Computed values

compound & case & theory & remark & O 1s binding energy shift without final-state effects, relative to the O average in the defect-free film [eV] & initial-state O 1s core-level shift (CLS) from the same atom's binding energy in the pristine structure [eV] \\
\hline
InGaZnO₄ (amorphous) & O atom (bonded to 2 In, 1 Ga and 1 Zn; 3.36 Å from the defect) at interstitial H (charge -1; as a hydroxyl; nearest metals Zn at 2.3 Å, Ga at 2.5 Å, Zn at 2.8 Å, Ga at 2.9 Å and Ga at 3.2 Å) & r²SCAN & not checked against measurements; a learned potential made the glass; it may ionize in a larger cell; metals trap two of the electrons, and in HSE06 such forms are almost never as stable as charge +1; includes a lasting rearrangement of the glass; without the cell's charged background, about 0.2 eV higher per unit of positive charge; with the core hole its sign may differ & -0.06 & -0.11 \\